Calculated properties

CuGa3As2Te2 [P-4m2], temperature: 300
functional: Boltzmann equation in PET-MAD, on a structure that the potential relaxed and DFT didn't
directionally averaged lattice contribution to the thermal conductivity at 300 K (MLFF + BTE): 12.91 W/(m·K)
lattice thermal conductivity (LTC) along the highest-LTC direction, MLFF-based BTE, 300 K: 14.57 W/(m·K)
smallest eigenvalue of κ_lat (ML potential, phonon BTE, T = 300 K): 9.59 W/(m·K)
anisotropy factor κ_lat(max)/κ_lat(min) at T = 300 K from the BTE with MLIP force constants: 1.52
average lattice thermal conductivity without isotope scattering at 300 K from the Boltzmann transport equation with a machine-learned interatomic potential: 13.24 W/(m·K)
average phonon linewidth-to-frequency ratio at 300 K from the Boltzmann transport equation with a machine-learned interatomic potential: 0.70 %